Simulation summary

Task: estimate the hybrid DFT (HSE06) result for monoclinic Ca2GaNbO6(111) (C2/m, No. 12) (outermost layer 2 O, subsurface O, from the bulk band edges).
Answer: electron affinity 2.55 eV

Task: estimate the r2SCAN+rVV10 result for chalcopyrite-ordered InGaAs2(110) (outermost layer As, subsurface InGa).
Answer: surface energy 0.76 J/m²

Q: What does r2SCAN+rVV10 with HSE06 band edges give for a substitutional Zn impurity at the In site in rhombohedral InBr3 (R-3, No. 148) (growth conditions giving the lowest defect formation energy)?
A: The formation energy with Fermi level at valence band top (charge +1) is 1.57 eV, the formation energy with Fermi level at valence band top (charge 0) is 2.26 eV and the formation energy with Fermi level at valence band top (charge -1) is 3.18 eV.

Task: estimate the r2SCAN with HSE06 band edges result for a substitutional Tb impurity at the Na site in orthorhombic NaCuZrS3 (Cmcm, No. 63) (growth conditions giving the lowest defect formation energy) (remark: further charges may be stable).
Answer: formation energy with Fermi level in mid gap 0.26 eV

Q: What does DFT (r2SCAN) give for Al on Zr's site next to C on O's site in monoclinic ZrO2 (P21/c) (remark: the host may rearrange around Al_Zr–C_O(+5); Al_Zr–C_O(+5) may not be converged; C_O(+6) may not be converged)?
A: The binding energy (positive if they attract) (Al_Zr(-1) + C_O(+6) → Al_Zr–C_O(+5)) is 2.57 eV.

Task: estimate the DFT (r2SCAN) result for Si on Sb's site next to a vacancy of Ga in zinc-blende GaSb (F-43m) (remark: Si_Sb–v_Ga can rearrange into a lower defect).
Answer: binding energy (positive if they attract) (Si_Sb(-1) + v_Ga(-2) → Si_Sb–v_Ga(-3)) -0.68 eV

Q: What does r2SCAN+rVV10 give for orthorhombic SiTe3(001) (Pnma, No. 62) (outermost layer 2 Te (out of SiTe3), subsurface SiTe (out of SiTe3) and SiTe3)?
A: The work function is 4.72 eV.

Task: estimate the r2SCAN with HSE06 band edges result for Sb vacancy in OsSbSe (P21/c).
Answer: transition level above valence band (-1/-2) 1.18 eV, transition level below conduction band (-1/-2) 0.61 eV, transition level above valence band (-2/-3) 1.46 eV and transition level below conduction band (-2/-3) 0.33 eV

Q: What does r2SCAN+rVV10 give for a neutral vacant Cd site in rhombohedral CdAl4Sb4S (R3m, No. 160) (Cd-rich)?
A: The unrelaxed formation energy is 2.39 eV.

Q: What does DFT (r2SCAN) give for the (001) surface of PdAuZn2 (P4/mmm) (ending in half a plane of Au over Zn)?
A: The work function is 4.71 eV.

Q: What does r2SCAN with HSE06 band edges give for interstitial In in In6MoO12 (R-3) (in the growth that favours it most) (remark: further charges may be stable)?
A: The formation energy with Fermi level at valence band top (charge +3) is -5.20 eV and the formation energy with Fermi level at valence band top (charge +2) is -2.51 eV.

Task: estimate the DFT (r2SCAN) result for a substitutional N impurity at the O site next to a substitutional Mg impurity at the Al site in alpha-Al2O3 (R-3c, No. 167).
Answer: binding energy (positive if they attract) (Mg_Al(0) + N_O(+3) → Mg_Al–N_O(+3)) 1.67 eV, binding energy (positive if they attract) (Mg_Al(-1) + N_O(+3) → Mg_Al–N_O(+2)) 1.74 eV, binding energy (positive if they attract) (Mg_Al(-1) + N_O(+2) → Mg_Al–N_O(+1)) 1.16 eV, binding energy (positive if they attract) (Mg_Al(-1) + N_O(+1) → Mg_Al–N_O(0)) 0.69 eV and binding energy (positive if they attract) (Mg_Al(-1) + N_O(0) → Mg_Al–N_O(-1)) 0.01 eV

Task: estimate the r2SCAN+U+rVV10 result for KAg2MnBr8 (P-1).
Answer: formation energy -0.75 eV per atom

Q: What does DFT (r2SCAN) give for Pt on Si's site next to Te on Si's site in diamond cubic Si (Fd-3m)?
A: The transition level above valence band (+2/+1) is 0.09 eV and the transition level above valence band (+1/0) is 0.45 eV.

Q: What does r2SCAN+rVV10 with HSE06 band edges give for a substitutional Y impurity at the Cd site in wurtzite CdSe?
A: The transition level above valence band (+1/0) is 1.57 eV and the transition level below conduction band (+1/0) is 0.02 eV.

Q: What does r2SCAN+rVV10 give for monoclinic MnCr2Se6(20-1) (C2/m, No. 12) (outermost layer 3 Se, subsurface MnCr2)?
A: The outer atoms move out from slab middle (Se) is 0.02 Å.